When tetragonal Ca1 H1 N1 in I4mm, #107 (at the lattice parameters of SrHN) is calculated with PBEsol, the theoretical band gap is 1.55 eV.